First-principles data

formula, symmetry, case, functional, result
Mo1 Ta1 W2, F-43m, "(110) face, 11.2 Å thick film", HLE17, N(E) within ~0.2 eV of EF 0.716 states/eV per atom
Ga1 In3 La4 Zn8, Fmm2, -, SevenNet-0 (machine-learned potential), vt (polycrystal) 1.114 km s⁻¹; θD from elastic constants 134.2 K